Simulation summary

Compound  Theory  Binding energy per unit area [meV/Å²]  d_interlayer [angstrom]  Interface dipole [eV]
W0.25Mo0.75S2/ZrSSe van der Waals heterostructure  r2SCAN+rVV10  15.86  3.368  -0.042
PtTe2/MoS2 van der Waals heterostructure  r2SCAN+rVV10  16.13  3.549  -0.096
W0.75Mo0.25Te2/GaSe van der Waals heterostructure  r2SCAN+rVV10  14.52  3.777  -0.03
SnS2/MoSeS van der Waals heterostructure  r2SCAN+rVV10  14.81  3.353  -0.034